{"compound": "fluorinated monoclinic HfO2(-111), with 18.3 F per nm²", "system": "F atom (bonded to W, and to Hf of the surface) of intact adsorbed WF6, coverage 0.76 per nm²", "method": "r2SCAN ΔSCF on r2SCAN+rVV10 geometries", "remark": "its lab check passed, but had no case like this; the surface is metastable, as it has a lower form; a bond of the surface opens", "core-level F 1s binding energy (from the vacuum level of the adsorbate-free surface, calibrated to one measured line) [eV]": 693.43}